{"formula": "Zn diffusion along the coincident-site Cu(111)/Al₂O₃(0001) heterointerface (Al-terminated α-Al₂O₃)", "case": "13:4 heterointerface supercell, azimuthal angle 13.9°, misfit strain of -4.2% and -4.2% accommodated in Al₂O₃", "xc": "GGA-PBEsol", "remark": "the same calculation in r2SCAN missed its lab check; an idealized interface; the cell's two interfaces act on each other across the thin layer", "energy of the substitutional Zn above the most stable state of Zn there [eV]": 0.00}
{"formula": "Zn diffusion along the coincidence interface of Cu(111) with C-terminated 3C-SiC(-1-1-1)", "case": "13:9 heterointerface supercell, azimuthal angle 13.9°, misfit strain of -1.4% and -1.4% accommodated in SiC", "xc": "RPBE", "remark": "the same calculation in r2SCAN missed its lab check; an idealized interface", "energy of the substitutional Zn above the most stable state of Zn there [eV]": 0.00, "energy of the pair of substitutional Zn and a vacancy on Cu sites above the most stable state of Zn there [eV]": 0.26}